Simulation summary

| compound | system | functional | remark | result |
|---|---|---|---|---|
| amorphous InGaZnO$_4$ | 24 Zn atoms, non-defective cell, melt-quench realization 7 | r²SCAN | not checked against measurements; a learned potential made the glass | width (standard deviation) of the distribution of initial-state 1s shifts over zinc atoms 0.31 eV; most negative deviation of the initial-state zinc 1s binding energy from its mean -0.57 eV; largest positive deviation of the initial-state Zn 1s core-electron binding energy (CEBE) from its mean over the atoms 0.58 eV |
| amorphous ternary oxide containing indium and gallium in a mole ratio of 1 to 1 | O atom (bonded to 3 In and 1 Ga at 2.09 to 2.32 Å), non-defective cell, melt-quench realization 2 | r²SCAN with semicore states | such values missed their lab check; a learned potential made the glass | oxygen-17 quadrupolar coupling C_Q -1.79 MHz |
| a-AlN | reaction Al-N + H2 → Al-H + H-N of one molecule with one Al-N bond, at one 1.9 Å bond picked as typical, with the attacked Al bonded to 4 N, and the leaving N to 4 Al at angles of 112°, 116° and 121° to the bond, in the product | r²SCAN+rVV10 | a learned potential made the glass; other bonds change too; the attacked bond doesn't fully break | net Bader charge of the aluminum atom under attack 2.42 e; Bader charge on the leaving N atom -2.06 e; Bader charge of the molecule-derived attacking H -0.80 e; transferred-H Bader charge 0.38 e |
| atomic S adsorbed on fluorinated monoclinic HfO2(-111), with 18.3 F per nm² | coverage 0.76 per nm² | r²SCAN+rVV10 | not checked against measurements; the surface is metastable, as it has a lower form; a bond of the surface opens | adsorption energy E$_{ads}$ (negative = exothermic) -1.10 eV |
| the reaction SiH3Br* → SiH2Br* + H* on Si-terminated Mo5Si3(110) | - | rev-vdW-DF2 | this method missed its lab check; the barrier may be too low, as DFT didn't follow the whole path; it probably has a faster way to split | activation energy from the adsorbed reactant 0.00 eV; transition-state energy relative to the gas-phase reactant -1.34 eV |
| non-crystalline In–Ga–Zn oxide with [In]:[Ga]:[Zn] = 4:1:1 | O atom (neighbours Zn at 1.99 Å (which has 3 O), In at 2.15 Å (6 O), In at 2.17 Å (6 O); 2.88 Å from the defect) at interstitial H (charge -1; as H on metal; nearest metals Zn at 1.6 Å, In at 1.8 Å, In at 3.0 Å, Ga at 3.2 Å and In at 3.2 Å) | r²SCAN ΔSCF | not checked against measurements; a learned potential made the glass; usually not the lowest form at this charge; without the cell's charged background, about 0.2 eV higher per unit of positive charge | ΔBE(O 1s) relative to the O mean in the defect-free film -0.62 eV |
| a-SiO$_2$ slab with 4.1 surface OH per nm² | reaction O-H* + Ru(EtCp)2 → O-Ru(EtCp)* + EtCpH (Ru(EtCp)2 = bis(ethylcyclopentadienyl)ruthenium) at a full inhibitor layer of pivalic acid (bound by tBuCOOH + OH* → C5H9O2* + H2O; 2.8 per nm²), less one molecule per cell,, 10 Pa gas pressure, 1.45 nm² cell | transition-state theory on ωB97M-V//r²SCAN+rVV10 | not checked against measurements; an unconfirmed saddle; one patch of a glass that a learned potential made; the separated products may be too high; the slab has a lower form; with estimated vibrations | log10 of the net turnover frequency in s⁻¹ at 150 °C, neglecting competing reactions -19.6; log10 of the net turnover frequency in s⁻¹ at 250 °C, neglecting competing reactions -16.2; log10 of the net turnover frequency in s⁻¹ at 350 °C, neglecting competing reactions -14.0 |
| bare amorphous Al$_2$O$_3$ substrate | S atom (bonded to 2 H, and to Al of the surface; donating an H bond to O) of intact adsorbed H2S, θ = 0.90 nm⁻² | r²SCAN ΔSCF on r²SCAN+rVV10 geometries | not checked against measurements; one small patch, and a learned potential made the glass; at best metastable, as a reacted form is lower | S 2p3/2 binding energy shift relative to S bonded to 2 H in gas-phase H$_2$S 0.39 eV; initial-state contribution to the S 2p3/2 core-level shift relative to S bonded to 2 H in gas-phase H$_2$S 1.80 eV; screening contribution to the S 2p3/2 binding energy shift with respect to S bound to 2 H atoms in gaseous H$_2$S -1.41 eV |